PBEsol run on LaAlSe₂ (lanthanum aluminum selenide) (Cm, monoclinic) finished: mean bond length between the Al site and its 3 nearest neighbours = 2.556 angstrom